thermal atomic layer deposition of iridium from [Ir(C<sub>2</sub>H<sub>4</sub>)<sub>2</sub>(acac)] and B<sub>2</sub>H<sub>6</sub> on the Ir(100) surface, doses: 10 Pa for 2 s then 100 Pa for 10 s, with 5 s purges, acac: acetylacetonate by a mean-field microkinetic model on rev-vdW-DF2 (worse than guessing on published processes) (remark: this model missed its lab check; the precursor already loosens a ligand as it lands; the model has no sink for the precursor's carbon, so any that stays limits growth; saturation is unsure, as dense layers rebuild the surface; no growth of Ir, with solid B6O favoured; that may be false, as this functional puts deposition too far uphill) => net GPC (Ir, 100 °C) 0.00 atoms/nm²